Computed values

Task: estimate the N12 result for Cu2ScGaSe4 (space group I-42m).
Answer: C13 53.02 GPa, C33 74.37 GPa, C44 20.66 GPa and Poisson's ratio (Hill) 0.384

Q: What does r²SCAN give for CsAu (space group P-6m2)?
A: The calculated lowest direct band-gap energy E_dir is 2.381 eV.

Task: estimate the HSE06 result for wurtzite CdS (space group P6_3mc) (under uniaxial strain of +2% in the [0001] direction).
Answer: calculated lowest direct band-gap energy E_dir 1.920 eV
Experimentally, unstrained CdS (hexagonal, P63mc) has a band gap of 2.42 eV.

Q: What does LDA give for Cd2ZnSTe2 (space group I-4m2)?
A: The calculated bandgap energy is 0.38 eV.

Q: What does r²SCAN give for SrAgIn (space group Imm2)?
A: The enthalpy of formation is -0.46 eV atom⁻¹.

Task: estimate the r²SCAN result for AgGeSb (space group F-43m).
Answer: average volume per atom 23.5 Å^3/atom

Task: estimate the GGA-PBEsol result for Sc3In4Si2 (space group P-62m).
Answer: enthalpy of formation -0.31 eV atom⁻¹

Q: What does HSE06 give for Ag2AuSn2 (space group P3m1) (external pressure of 3 GPa) (remark: doubtful: the cells may differ in a second way, such as a distortion that only some of them made, so their differences needn't come from the stated change)?
A: The average DOS within approximately ±0.2 eV of the Fermi level is 0.322 states/eV per atom.